{"formula": "In4GaN5", "sg": "R-3m", "xc": "HSE06 hybrid DFT", "remark": "doubtful", "directional harmonic mean hole mass ⟨1/m_h*⟩⁻¹ [m0]": 0.571}
{"formula": "triclinic Mg2Hg4Se3S3", "sg": "P1, No. 1", "xc": "WC", "directional harmonic mean hole mass ⟨1/m_h*⟩⁻¹ [m0]": 0.171, "energy relative to the composition-weighted average of MgHg2S3 and MgHg2Se3 in their Imm2 forms [meV/atom]": -3.596}
{"formula": "cubic Li2BeSi", "sg": "F-43m, No. 216", "xc": "WC", "directional harmonic mean hole mass ⟨1/m_h*⟩⁻¹ [m0]": 0.111}
{"formula": "tetragonal CsRbCa2P2", "sg": "P4mm, No. 99", "xc": "MS0", "directional harmonic mean hole mass ⟨1/m_h*⟩⁻¹ [m0]": 1.020}
{"formula": "triclinic MgInAlSe3S", "sg": "P1, No. 1", "xc": "optB88-vdW", "remark": "doubtful", "directional harmonic mean hole mass ⟨1/m_h*⟩⁻¹ [m0]": 1.029}
{"formula": "hexagonal NaZnP", "sg": "P6_3/mmc, No. 194", "xc": "DFT (PBEsol)", "directional harmonic mean hole mass ⟨1/m_h*⟩⁻¹ [m0]": 0.202, "modulus of rigidity (Hill average) [GPa]": 30.28, "Hill-averaged Young's modulus [GPa]": 74.17, "Hill-averaged Poisson ratio": 0.225, "polycrystalline longitudinal elastic wave velocity v_l [km s⁻¹]": 5.042}
{"formula": "monoclinic Sr2Ca2Mg2P2BiSb", "sg": "Cm, No. 8", "xc": "DFT (PBEsol)", "directional harmonic mean hole mass ⟨1/m_h*⟩⁻¹ [m0]": 0.354, "modulus of rigidity (Hill average) [GPa]": 25.40, "Hill-averaged Young's modulus [GPa]": 63.10, "max. Γ phonon freq. (computed cell) [cm^-1]": 307.8, "energy relative to the composition-weighted average of SrCaMgPSb and SrCaMgPBi in their Cmc21 forms [meV/atom]": 0.934, "Hill-averaged Poisson ratio": 0.242}
{"formula": "monoclinic BaHfAs2O8", "sg": "C2/m, No. 12", "xc": "r2SCAN meta-GGA", "remark": "doubtful", "directional harmonic mean hole mass ⟨1/m_h*⟩⁻¹ [m0]": 3.655}